Simulation summary

## P63/mmc MnBi(10-10) on I-42m Cu2CdGeTe4(110)
r2SCAN+rVV10 with HSE06 band edges results
remark: this method failed a lab check: a barrier's change between two metals on one substrate
barrier height Φ_Bn: 0.20 eV
barrier height Φ_Bp: 0.32 eV

## interface between a-SiO0.8N0.8 and InGaP2
r2SCAN with hybrid band edges results
remark: a learned potential made the glass; this method failed its lab check
CBO (SiO0.8N0.8 − InGaP2): 2.979 eV
VBO (InGaP2 − SiO0.8N0.8): 1.707 eV

## TaMoN on GaP(110)
r2SCAN with HSE06 band edges results
remark: this method failed its lab check
barrier height Φ_Bn: 1.23 eV
barrier height Φ_Bp: 1.00 eV

## tetragonal PbTiO3(100) covered by trigonal SiTe2(10-10)
r2SCAN+rVV10 with HSE06 band edges results
remark: this method failed a lab check: a barrier's change between two metals on one substrate
barrier height Φ_Bn: 1.96 eV
barrier height Φ_Bp: 0.90 eV

## interface between In and AlN(0001)
r2SCAN with HSE06 band edges results
remark: this method failed its lab check
barrier height Φ_Bn: 1.95 eV
barrier height Φ_Bp: 3.66 eV

## interface between YPt3 and N-terminated diamond(001)
r2SCAN with HSE06 band edges results
remark: this method failed its lab check
barrier height Φ_Bn: 3.40 eV
barrier height Φ_Bp: 1.90 eV

## As(01-12)/1L-WSSe (S side down) contact
r2SCAN+rVV10 with HSE06 band edges results
remark: this method failed a lab check: a barrier's change between two contacts, against spectra
barrier height Φ_Bn: 0.464 eV
barrier height Φ_Bp: 1.466 eV

## interface between TaN and ZnSe(001)
r2SCAN with HSE06 band edges results
remark: this method failed a lab check: a barrier's change between two contacts on one III–V crystal; this method failed a lab check: a barrier's change between two nitrides or other such compounds on Si or Ge
barrier height Φ_Bn: 1.29 eV
barrier height Φ_Bp: 1.00 eV

## Se_Si substitutional impurity at the ScSi(010)∥Si(001) interface, 2D concentration of 1.69×10¹⁴ atoms per cm²
DFT (r2SCAN) results
remark: the Fermi level reaches a band edge; a lone dopant may differ; an idealized interface; this method failed its lab check
n-type Schottky barrier height: 0.00 eV
hole Schottky barrier height: 0.78 eV

## interface between PtGe2 and AlN(000-1)
r2SCAN with HSE06 band edges results
remark: this method failed its lab check
barrier height Φ_Bn: 3.29 eV
barrier height Φ_Bp: 2.32 eV

## interface between a-Dy2Mg2O5 and GaN
r2SCAN with hybrid band edges results
remark: a learned potential made the glass; this method failed a lab check: barrier for electrons; 4f levels left out
CBO (Dy2Mg2O5 − GaN): 1.239 eV

## Mo2C on InGaP2(001)
r2SCAN with HSE06 band edges results
remark: this method failed a lab check: a barrier's change between two contacts on one III–V crystal; this method failed a lab check: a barrier's change between two nitrides or other such compounds on Si or Ge
barrier height Φ_Bn: 0.89 eV
barrier height Φ_Bp: 0.84 eV

## interface between ScRh and AlAs(110)
r2SCAN with HSE06 band edges results
remark: this method failed its lab check
barrier height Φ_Bn: 0.67 eV
barrier height Φ_Bp: 1.33 eV

## interface between NbRh and c-BN(110)
r2SCAN with HSE06 band edges results
remark: this method failed its lab check
barrier height Φ_Bn: 3.02 eV
barrier height Φ_Bp: 2.76 eV

## tetragonal InGaP2(001) [zincblende (100)] covered by hexagonal WC(10-10)
r2SCAN+rVV10 with HSE06 band edges results
remark: this method failed a lab check: a barrier's change between two metals on one substrate
barrier height Φ_Bn: 1.08 eV
barrier height Φ_Bp: 0.70 eV

## cubic Y3Al5O12(110) covered by cubic Pb(110)
r2SCAN+rVV10 with HSE06 band edges results
remark: this method failed a lab check: a barrier's change between two metals on one substrate
barrier height Φ_Bn: 2.14 eV
barrier height Φ_Bp: 4.10 eV